Computed values

[r²SCAN + spin-orbit coupling] MnPS3 (C2/m): μ_orb of Mn (spins ∥ [0.52 0 1]) = 0.005 μ_B, orbital magnetic moment of manganese with spins along the b axis = 0.006 μ_B
[DFT (r2SCAN)] AlN (F-43m): largest linear electro-optic coefficient = 0.90 pm/V, maximum n³r = 8.03 pm/V, max. EO figure of merit n³r/εr (εr parallel to the field) = 1.00 pm/V
[r²SCAN with HSE06 band edges] Ag2VO6As (P-1), arsenic interstitial (remark: further charges may be stable): (+3/+2) triple donor level above the valence band = 1.11 eV, (+3/+2) triple donor level below the conduction band = 1.79 eV, (+2/+1) double donor level above the valence band = 1.74 eV, (+2/+1) double donor level below the conduction band = 1.17 eV
[r²SCAN with HSE06 band edges] Ba2MgGe2O7 (P-421m), Sb on Ge's site, in the growth that favours it most: formation energy ΔEf with the Fermi level at the center of the bandgap = 0.99 eV
[DFT (r2SCAN)] RuIrGa2 (P4/mmm): magnitude of the Ir quadrupole coupling constant = 130 MHz, highest Ir NQR frequency = 64.9 MHz
[r²SCAN+rVV10] cubic C(111) on a rhombohedral KLaS2(0001) substrate: work of separation = 0.27 J/m², shortest interatomic distance across the interface = 3.04 Å, dipole potential step across the interface = 1.72 eV
[DFT (r2SCAN)] AuCuHf4 (P4/mmm): magnitude of the Au quadrupole coupling constant = 278 MHz, highest Au NQR frequency = 139 MHz
[DFT (r2SCAN)] Y6ZrO12 (R-3): V/N = 13.8 Å^3/atom
[DFT (r2SCAN)] IrRbO4 (C2/c), Mössbauer signal from 193Ir nuclei: ΔEQ(Ir) = 0.88 mm/s, Vzz at the Ir nucleus = 5.47 ×10²¹ V/m², EFG asymmetry (Ir) = 0.48
[r²SCAN + spin-orbit coupling] LaSeF (P63/mmc): a-axis electrical conductivity per relaxation time σ/τ of the undoped material at 900 K = 1.7e-05 ×10¹⁸ per Ω m s, ratio of c-axis electrical conductivity to relaxation time at 900 K without doping = 2.3e-05 ×10¹⁸ per Ω m s
[r²SCAN+rVV10] NH4F·NH3 (Pca21): one-dimensional rms displacement of N atoms at 298 K = 0.189 Å, one-dimensional rms displacement of H atoms at 298 K = 0.225 Å, one-dimensional rms displacement of F atoms at 298 K = 0.179 Å
[DFT (r2SCAN)] IrNiFe2 (Pmmm): Vzz at the Ir nucleus = 17.4 ×10²¹ V/m², EFG asymmetry (Ir) = 0.28, magnitude of the Ir quadrupole coupling constant = 344 MHz, highest Ir NQR frequency = 174 MHz
[r²SCAN+rVV10] CrInS3 (Cmc2_1): molecular-field ordering temperature = 175 K
[r²SCAN + spin-orbit coupling] Ca2Co2Ge2N (C2/m): MCA constant = 0.15 MJ/m³, MAE = 0.054 meV per magnetic atom
[DFT (r2SCAN)] GeSi2As4 (I-42m): rms displacement of Ge along c at 298 K = 0.084 Å, rms displacement of Ge perpendicular to c at 298 K = 0.095 Å, rms displacement of Si along c at 298 K = 0.092 Å, rms displacement of Si perpendicular to c at 298 K = 0.087 Å, rms displacement of As along c at 298 K = 0.090 Å, rms displacement of As perpendicular to c at 298 K = 0.091 Å
[r²SCAN + spin-orbit coupling] RbGdO2 (R-3m): local orbital moment on Gd for spin quantisation along the a axis = 0.016 μ_B, μ_orb of Gd (spins ∥ [0.16 0.32 1]) = 0.018 μ_B